Formula  Space group  System  Functional  Calculated energy gap [eV]  experimental value
hexagonal SrCuBi  P-6m2, No. 187  -  HSE06  0.00  -
trigonal Ni2AuSn2  P3m1, No. 156  -  rSCAN  0.00  -
Pd2Ga3  P63/mmc  on the lattice of Pd2Sn3  optB88-vdW  0.00  -
trigonal Zr2NbS3Te3  P3m1, No. 156  -  HSE06+D3(BJ)  0.00  -
tetragonal NiZrGeAs  P4/nmm, No. 129  +2.25% shear strain between [110] and [001]  TM  0.00  -
rocksalt InAs  -  -  HSEsol  0.00  InAs (F-43m): band gap = 0.35 eV (298 K)
trigonal LaHfSbO6  P312, No. 149  +1% biaxial strain in the (11-20) plane  PBEsol0  5.79  -
CIF3  Cmc21  -1.5% biaxial strain in the (010) plane  r2SCAN+D3(BJ)  3.44  -
21H-SiC  P3m1  -  GFN1-xTB (tight binding)  2.05  SiC (phase not stated): band gap = 3.0 eV (indirect, at low temperature)
orthorhombic Sc4BiSe3  Cmmm, No. 65  -  HSE06  0.00  -
rhombohedral Rb2CaSe2O8  R-3m, No. 166  -  HSE06  6.01  -
SnGe3Se3Te  Amm2  -1% biaxial strain in the (100) plane  HSE06  0.44  -